DFT results

| crystal | case | theory | remark | Al 2p3/2 core-level binding energy (CLBE, from the surface's pre-adsorption vacuum level, aligned to one measured peak) [eV] |
|---|---|---|---|---|
| AlN(0001) with 0.75 F per top-layer Al atom | surface Al atom (bonded to 3 N, and to F of the adsorbate; 4.4 Å below the adsorbate-free surface's top heavy atom) beside reacted CF2 (split into C (on Al and N) and 2 × F (on Al)), surface coverage 1.00 nm⁻² | HSE06 ΔSCF on r2SCAN+rVV10 geometries | its lab check passed, but had no case like this; the slab has an unscreened polarization field; the slab's own field lowers the top's lines by roughly 0.55 eV against the substrate's; its calibration, in a metal, may not carry over; other products may be lower | 80.78 |